Simulation summary

Formula  System  Method  Remark  ²⁷Al isotropic hyperfine coupling constant [MHz]  ²⁷Al anisotropic hyperfine constant b (A∥ = a + 2b) [MHz]
alpha-aluminum(III) oxide  Ge_{Al}, charge -2, spin 1/2, about C3 symmetry, nucleus: Al with 6 O at 1.78 to 2.00 Å, 4.04 Å from the atom with the most spin, mean of 3 alike  DD-PBE0 on HSE06 geometries  this charge is never the stable one; the isotropic part lacks core polarization  2.66  0.36